cleavage of the IF₆–F bond in gas-phase IF₇
functional: PBE0-D3(BJ)//ωB97X-D3(BJ)
remark: not checked against measurements
dissociation energy at 0 K: 1.24 eV

vacancy-compensated Mg-doped ZrO₂ in the antipolar Pbca structure, 3.12% Mg on cation sites, 1.56% V_O on O sites, stress-free, one quasi-random Zr31MgO63 cell
functional: r2SCAN+rVV10
mean net Bader charge of Mg: 1.77 e
mean net Bader charge of Zr: 2.69 e
mean net Bader charge of O: -1.35 e

gaseous ZrF4(PMe3), name: tetrafluoro(trimethylphosphine)zirconium
functional: binary-encounter-Bethe (BEB) theory on Hartree-Fock orbitals with an ωB97M-V threshold
remark: not checked against measurements; Hartree-Fock's electronic state may differ from DFT's
total electron impact ionisation cross-section at 10 eV: 0.0192 Å²
total electron impact ionisation cross-section at 12 eV: 0.325 Å²
total electron impact ionisation cross-section at 15 eV: 0.930 Å²
total electron impact ionisation cross-section at 20 eV: 3.76 Å²
total electron impact ionisation cross-section at 30 eV: 9.58 Å²
total electron impact ionisation cross-section at 50 eV: 15.2 Å²

adlayer of Cp on Si-terminated tetragonal WSi2(112), 1.66 nm² cell
functional: r2SCAN+rVV10//rev-vdW-DF2
remark: not checked against measurements
mean energy of formation per adsorbate from CH₄(g) and H₂(g) at 0.6 per nm²: 5.45 eV
mean energy of formation per adsorbate from CH₄(g) and H₂(g) at 1.2 per nm²: 5.46 eV
mean energy of formation per adsorbate from CH₄(g) and H₂(g) at 1.8 per nm²: 5.64 eV
mean energy of formation per adsorbate from CH₄(g) and H₂(g) at 2.4 per nm²: 5.68 eV
mean energy of formation per adsorbate from CH₄(g) and H₂(g) at 3.0 per nm²: 5.77 eV
mean energy of formation per adsorbate from CH₄(g) and H₂(g) at 3.6 per nm²: 5.78 eV

bare β-Ga2O3(010), surface Ga atom (bonded to 3 O, and to O of the adsorbate; 0.2 Å below the adsorbate-free surface's top heavy atom) beside reacted acetylacetone (enol) (split into C5H7O2 (on Ga) and H (on O)), coverage 0.73 per nm²
functional: PBEsol ΔSCF on r2SCAN+rVV10 geometries
remark: its lab check passed, but had no case like this; the surface is metastable, as it has a lower form; its calibration, in a metal, may not carry over; other products may be lower
Ga 2p3/2 BE (vs. E_vac of the adsorbate-free surface, one-point calibration to experiment): 1122.82 eV

cubic diamond (carbon), substitutional Gd
functional: r2SCAN with HSE06 band edges
remark: not converged with the cell's size; the host's gap may be too narrow; this method missed its lab check; 4f levels left out
(+1/0) charge transition level above the VBM: 1.41 eV
(+1/0) charge transition level below the CBM: 3.89 eV
(0/-1) charge transition level above the VBM: 2.48 eV
(0/-1) charge transition level below the CBM: 2.82 eV

aqueous equilibrium [MnF4(H2O)2]⁻ + F⁻ ⇌ [MnF5]²⁻ + 2 H2O
functional: LC-ωPBE-D3(BJ)/SMD//B3LYP-D4 with no outer waters
remark: the same calculation in ωB97M-V/SMD missed its lab check; the method's mean absolute error on like measurements is 8.8 log units
common logarithm of the equilibrium binding constant at 25 °C: 8.9

free-standing (011) slab of monoclinic (P21/c) ZrO₂ with 8 cation layers, with 5 H2O taken up on each face per 38 Å² cell
functional: r2SCAN+rVV10
remark: not checked against measurements
cation Bader charge averaged over cation layer 1 on both sides (layer 1 = outermost): 2.71 e
cation Bader charge averaged over cation layer 2 on both sides (layer 1 = outermost): 2.68 e
cation Bader charge averaged over cation layer 3 on both sides (layer 1 = outermost): 2.68 e
cation Bader charge averaged over cation layer 4 on both sides (layer 1 = outermost): 2.67 e